DFT results

Cu2B2SeS3 [C2], Be(B) center, in the growth environment that most promotes this defect by r²SCAN with HSE06 band edges => formation energy at the VBM for charge state 0 0.86 eV, formation energy at the VBM for charge state -1 0.95 eV
alpha-zinc thioaluminate, Si(Al) center, in the growth environment that most promotes this defect by r²SCAN with HSE06 band edges => formation energy at the VBM for charge state +1 -1.07 eV, formation energy at the VBM for charge state 0 1.53 eV, formation energy at the VBM for charge state -1 4.46 eV